First-principles data

We ran DD-PBE0 on HSE06 geometries on Fe on Ge's site in diamond-cubic Ge (Fd-3m) (at the measured lattice, charge -2, spin 2, about D2d symmetry, nucleus: Fe with 4 Ge at 2.40 Å, part of the defect and with the most spin) (remark: transition-metal guests' couplings missed their lab check; the orbital term is left out, and may be large) and found that its A_iso(⁵⁷Fe) is -4.87 MHz and its anisotropic ⁵⁷Fe hyperfine coupling constant b (A∥ = a + 2b) is -3.88 MHz. When Fe_{La} in hexagonal lanthanum oxide (charge 0, spin 5/2, about C3v symmetry, nucleus: Fe with 4 O at 1.90 to 1.93 Å, part of the defect and with the most spin) is calculated with r2SCAN on HSE06 geometries (remark: transition-metal guests' couplings missed their lab check; the orbital term is left out, and may be large), the A_iso(⁵⁷Fe) is -11.4 MHz and the anisotropic ⁵⁷Fe hyperfine coupling constant b (A∥ = a + 2b) is -0.02 MHz. We ran r2SCAN on HSE06 geometries on the (Fe_{Ga}–Al_{Ga}) defect complex in beta-gallium oxide (charge 0, spin 5/2, on the Ga site with 6 O at a mean 2.00 Å and the Ga site with 6 O at a mean 2.00 Å, about C1 symmetry, nucleus: Fe with 6 O at 1.96 to 2.14 Å, part of the defect and with the most spin) (remark: transition-metal guests' couplings missed their lab check; the orbital term is left out, and may be large) and found that its A_iso(⁵⁷Fe) is -16.5 MHz and its anisotropic ⁵⁷Fe hyperfine coupling constant b (A∥ = a + 2b) is 0.12 MHz.